* activated complex through which WH₂Cl₃ and SiH₄ exchange ligands in the gas phase to form WH₃Cl₂ and SiH₃Cl, doublet PES: ωB97X-D3(BJ) W-Cl distance (breaking bond) 2.51 Å, W-Cl Mayer bond order (breaking bond) 0.50, Si-H distance (breaking bond) 1.87 Å, Si-H Mayer bond order (breaking bond) 0.26, W-H distance (forming bond) 1.74 Å, W-H Mayer bond order (forming bond) 0.62
* the gas-phase ligand exchange WHCl4 + SiH4 → WH2Cl3 + SiH3Cl: ωB97X-D3(BJ) W-Cl distance (reacting bond in the first reactant) 2.25 Å, W-Cl Mayer bond order (reacting bond in the first reactant) 1.18, Hirshfeld charge on the W in the first reactant 0.49 e, Si-H distance (reacting bond in the second reactant) 1.48 Å, Si-H Mayer bond order (reacting bond in the second reactant) 0.96, Hirshfeld charge on the Si in the second reactant 0.29 e